First-principles data

ScMg5 (space group Cmmm) was studied in DFT (r2SCAN), where its reflectance at 450 nm equals 67 %, its reflectance at 550 nm equals 71 %, its reflectance at 633 nm equals 70 % and its reflectance at 650 nm equals 70 %.

SrSbAs (space group Cmm2) was studied in r²SCAN+rVV10, where its reflectance at 450 nm equals 41 %, its reflectance at 550 nm equals 53 %, its reflectance at 633 nm equals 55 % and its reflectance at 650 nm equals 55 %.

Within DFT (r2SCAN), CuInTiSe2S (space group Cmcm) is found to have a reflectance at 450 nm of 37 %, a reflectance at 550 nm of 40 %, a reflectance at 633 nm of 46 % and a reflectance at 650 nm of 47 %.

Within DFT (r2SCAN), CaCuGa (space group Imm2) is found to have a reflectance at 450 nm of 56 %, a reflectance at 550 nm of 60 %, a reflectance at 633 nm of 62 % and a reflectance at 650 nm of 63 %.

Within DFT (r2SCAN), ZnInSn2 (space group P4/mmm) is found to have a reflectance at 450 nm of 89 %, a reflectance at 550 nm of 88 %, a reflectance at 633 nm of 87 % and a reflectance at 650 nm of 88 %.

Within DFT (r2SCAN), Sc2PtCuAl4 (space group Amm2) is found to have a reflectance at 450 nm of 49 %, a reflectance at 550 nm of 54 %, a reflectance at 633 nm of 58 % and a reflectance at 650 nm of 58 %.

Within DFT (r2SCAN), YSc2InO (space group P4/mmm) is found to have a reflectance at 450 nm of 52 %, a reflectance at 550 nm of 52 %, a reflectance at 633 nm of 57 % and a reflectance at 650 nm of 58 %.

NiRhSn2 (space group Pnnm) was studied in DFT (r2SCAN), where its reflectance at 450 nm equals 48 %, its reflectance at 550 nm equals 52 %, its reflectance at 633 nm equals 58 % and its reflectance at 650 nm equals 59 %.

Within DFT (r2SCAN), LaIr2Sn2 (space group P4/nmm) is found to have a reflectance at 450 nm of 45 %, a reflectance at 550 nm of 48 %, a reflectance at 633 nm of 49 % and a reflectance at 650 nm of 49 %.

TaPd4Pt4 (space group I4/mmm) was studied in DFT (r2SCAN), where its reflectance at 450 nm equals 61 %, its reflectance at 550 nm equals 59 %, its reflectance at 633 nm equals 61 % and its reflectance at 650 nm equals 62 %.

HfFeCoSn (space group F-43m) was studied in DFT (r2SCAN), where its reflectance at 450 nm equals 45 %, its reflectance at 550 nm equals 41 %, its reflectance at 633 nm equals 42 % and its reflectance at 650 nm equals 41 %.

La5Pd (space group Cmmm) was studied in DFT (r2SCAN), where its reflectance at 450 nm equals 63 %, its reflectance at 550 nm equals 69 %, its reflectance at 633 nm equals 68 % and its reflectance at 650 nm equals 68 %.

Within r²SCAN+rVV10, BiSb (space group Pmma) is found to have a reflectance at 450 nm of 77 %, a reflectance at 550 nm of 79 %, a reflectance at 633 nm of 76 % and a reflectance at 650 nm of 75 %.

Ti4TaIr5 (space group P4/mmm) was studied in DFT (r2SCAN), where its reflectance at 450 nm equals 58 %, its reflectance at 550 nm equals 55 %, its reflectance at 633 nm equals 53 % and its reflectance at 650 nm equals 53 %.

Y5Sb4S (space group I4/m) was studied in r²SCAN+rVV10, where its reflectance at 450 nm equals 37 %, its reflectance at 550 nm equals 37 %, its reflectance at 633 nm equals 36 % and its reflectance at 650 nm equals 36 %.

Ca2ZnIn3 (space group Cm) was studied in DFT (r2SCAN), where its reflectance at 450 nm equals 61 %, its reflectance at 550 nm equals 61 %, its reflectance at 633 nm equals 60 % and its reflectance at 650 nm equals 59 %.

Ti4Nb4Rh (space group I4/mmm) was studied in DFT (r2SCAN), where its reflectance at 450 nm equals 55 %, its reflectance at 550 nm equals 59 %, its reflectance at 633 nm equals 64 % and its reflectance at 650 nm equals 64 %.

Ta2WRh (space group P4/mmm) was studied in DFT (r2SCAN), where its reflectance at 450 nm equals 57 %, its reflectance at 550 nm equals 62 %, its reflectance at 633 nm equals 62 % and its reflectance at 650 nm equals 61 %.

Within DFT (r2SCAN), Hf2Ni2Ag (space group P4/mbm) is found to have a reflectance at 450 nm of 46 %, a reflectance at 550 nm of 49 %, a reflectance at 633 nm of 52 % and a reflectance at 650 nm of 52 %.

Within DFT (r2SCAN), Pd3CuAg2 (space group Cmmm) is found to have a reflectance at 450 nm of 51 %, a reflectance at 550 nm of 58 %, a reflectance at 633 nm of 62 % and a reflectance at 650 nm of 63 %.

Mg2Ag3Ga3 (space group Pmmm) was studied in DFT (r2SCAN), where its reflectance at 450 nm equals 76 %, its reflectance at 550 nm equals 74 %, its reflectance at 633 nm equals 72 % and its reflectance at 650 nm equals 73 %.

Within DFT (r2SCAN), Sr2NiCu3Ge4 (space group P-4m2) is found to have a reflectance at 450 nm of 35 %, a reflectance at 550 nm of 56 %, a reflectance at 633 nm of 64 % and a reflectance at 650 nm of 65 %.

Cr2CoIr (space group P4/mmm) was studied in DFT (r2SCAN), where its reflectance at 450 nm equals 63 %, its reflectance at 550 nm equals 60 %, its reflectance at 633 nm equals 56 % and its reflectance at 650 nm equals 56 %.

ordered Hf0.25Zr0.75Bi (space group Pmmn) was studied in r²SCAN+rVV10, where its reflectance at 450 nm equals 51 %, its reflectance at 550 nm equals 52 %, its reflectance at 633 nm equals 52 % and its reflectance at 650 nm equals 52 %.

SrAg5 (space group P6/mmm) was studied in DFT (r2SCAN), where its reflectance at 450 nm equals 76 %, its reflectance at 550 nm equals 81 %, its reflectance at 633 nm equals 83 % and its reflectance at 650 nm equals 83 %.

LuRh4B4 (space group I41/acd) was studied in DFT (r2SCAN), where its reflectance at 450 nm equals 53 %, its reflectance at 550 nm equals 53 %, its reflectance at 633 nm equals 52 % and its reflectance at 650 nm equals 52 %.

Y4TeS2 (space group R-3m) was studied in r²SCAN+rVV10, where its reflectance at 450 nm equals 28 %, its reflectance at 550 nm equals 46 %, its reflectance at 633 nm equals 50 % and its reflectance at 650 nm equals 50 %.

Within DFT (r2SCAN), Ca2Mg17 (space group R-3m) is found to have a reflectance at 450 nm of 85 %, a reflectance at 550 nm of 84 %, a reflectance at 633 nm of 83 % and a reflectance at 650 nm of 83 %.

Within DFT (r2SCAN), Ba2Rh2Zn (space group Immm) is found to have a reflectance at 450 nm of 47 %, a reflectance at 550 nm of 45 %, a reflectance at 633 nm of 49 % and a reflectance at 650 nm of 50 %.

Within DFT (r2SCAN), CaPd2Ga3 (space group P6/mmm) is found to have a reflectance at 450 nm of 57 %, a reflectance at 550 nm of 60 %, a reflectance at 633 nm of 67 % and a reflectance at 650 nm of 69 %.

Ni4PdPt (space group Pmmm) was studied in DFT (r2SCAN), where its reflectance at 450 nm equals 68 %, its reflectance at 550 nm equals 71 %, its reflectance at 633 nm equals 71 % and its reflectance at 650 nm equals 72 %.

Within DFT (r2SCAN), Y4CSe3 (space group Cmmm) is found to have a reflectance at 450 nm of 22 %, a reflectance at 550 nm of 24 %, a reflectance at 633 nm of 24 % and a reflectance at 650 nm of 25 %.